Simulation summary

The (3 -1 1) free surface of nickel monoaluminide (NiAl) (Pm-3m) (unreconstructed, vicinal to Al-ended (100), third lowest-energy edge termination in PBEsol at midway chemical potentials, whose least coordinated atom is Al with 4 neighbours, with 1 more Al atom per period than the crystal and its terraces would have) was studied in GGA-PBEsol (remark: not checked against measurements), where its work function Φ equals 4.41 eV. The (3 3 -2) surface of WSi2 (C11b structure, unreconstructed, vicinal to (110), lowest-energy edge termination in PBEsol at midway chemical potentials, whose least coordinated atom is Si with 5 neighbours, with 1 more Si atom per period than the crystal and its terraces would have) was studied in GGA-PBEsol (remark: not checked against measurements), where its work function Φ equals 4.40 eV.